Simulation summary

formula; system; theory; remark; surface stress along the cell's 7.86 Å edge (positive if tensile) [N/m]; surface stress perpendicular to the cell's 7.86 Å edge (positive if tensile) [N/m]; magnitude of the shear surface stress along the cell's 7.86 Å edge [N/m]
a free-standing (0001) film of 4 cation layers cut from hexagonal (P-3m1) La2O3; indexed on a 3.9 × 3.9 × 6.1 Å cell, 2×2 cell, with 1 × (3 O replaced by 2 N) on each face per 53 Å² cell; r2SCAN+rVV10; not checked against measurements; 1.94; 2.08; 0.13